Calculated properties

An O atom (bonded to 2 In and 1 Ga; 1.70 Å from the defect) at interstitial H (charge -1; as a hydroxyl; nearest metals Zn at 2.5 Å, Zn at 2.6 Å, In at 2.6 Å, In at 2.8 Å and Ga at 2.9 Å) in glassy InGaZnO₄ was studied in HSE06 on r2SCAN geometries (remark: such values missed their lab check; a learned potential made the glass; metals trap two of the electrons, and in HSE06 such forms are almost never as stable as charge +1; includes a lasting rearrangement of the glass), where its ¹⁷O quadrupolar coupling constant C_Q equals 3.51 MHz.